Calculations on tetragonal AlGa₃P₄ (I-42m, No. 121) with HSE06 yield a calculated least direct gap of 2.31 eV, a density of 3.66 g/cm³ and an energy above competing phases of 4 meV/atom.

Calculations on orthorhombic ScCuSrTe₃ (Cmcm, No. 63) with HSE06 yield a calculated band gap of 0.96 eV.